Calculated properties

DFT-r2SCAN run on tetragonal Fe3B (space group I-4) finished: mean Bader basin volume V_Bader of Fe = 10.2 Å³, mean Bader basin volume V_Bader of B = 9.0 Å³
DFT-r2SCAN run on RhPd2Cu (space group R3m) finished: mean Bader basin volume V_Bader of Rh = 14.6 Å³, mean Bader basin volume V_Bader of Pd = 14.8 Å³, mean Bader basin volume V_Bader of Cu = 11.6 Å³